DFT results

| formula | symmetry | case | method | result |
|---|---|---|---|---|
| Mg5OSe4 | Immm | - | PBEsol | wavenumber of the lowest-lying optical phonon at the Brillouin zone centre (negative if imaginary) -220.9 cm⁻¹ |
| NbVO5 | P4/nmm | - | CHGNet 0.3.0 (machine-learned potential) | wavenumber of the lowest-lying optical phonon at the Brillouin zone centre (negative if imaginary) 39.13 cm⁻¹ |
| Be3ZnS2Se2 | R3m | -3% (0001) biaxial strain | PBEsol | wavenumber of the lowest-lying optical phonon at the Brillouin zone centre (negative if imaginary) 57.36 cm⁻¹; average electronic part of the relative permittivity 6.148; static refractive index n(0) averaged over directions 2.480; birefringence Δn (ne − no) 0.056 |
| Zr4Si2CN | P-3m1 | -0.75% (0001) biaxial strain | PBEsol | wavenumber of the lowest-lying optical phonon at the Brillouin zone centre (negative if imaginary) 86.96 cm⁻¹ |